DFT (LDA) gives hexagonal Na$_{6}$SbBi (space group P-6m2) (uniaxial strain ∥ [1-100]: -0.5%) an energy relative to the unstrained cell of 0.033 meV/atom and a uniaxial stress, positive in tension of -0.199 GPa.